Computed values

r2SCAN+rVV10 on rev-vdW-DF2 geometries predicts that an ordered monolayer of the thiol C6H6S (R-SH → RS* + ½ H2, R = phenyl) on clean Ta(110) single-crystal surface (2-molecule cell, 4.35 molecules/nm²) (remark: not checked against measurements) has an energy change per molecule on reaction of the gas with the uncoated surface (negative if energy is released) of -3.39 eV and a work function Φ of the uncoated substrate of 5.01 eV. HSE06-D3(BJ)//r2SCAN+rVV10 predicts that the reaction O-H* + Hf(NMe2)4 → O-Hf(NMe2)3* + HNMe2 (Hf(NMe2)4 = tetrakis(dimethylamido)hafnium) at a full inhibitor layer of (dimethylamino)trimethylsilane (bound by SiMe3(NMe2) + H* → SiC3H9* + C2H7N; 2.7 per nm²), less one molecule per cell, on amorphous WO3 with 4.1 × 10¹⁴ OH/cm² (model of W native oxide) (slab cell with a surface area of 1.46 nm²) (remark: not checked against measurements; its electronic state is in doubt; may be too low, as electrons probably enter the slab's coarsely sampled conduction band; one patch of a glass that a learned potential made; the top may be a constrained point on the way into the layer) has a transition-state energy relative to the separated reactants of 0.68 eV and a transition-state energy difference between the inhibited and uninhibited surfaces (inhibited − uninhibited, each at its best site) of 1.93 eV.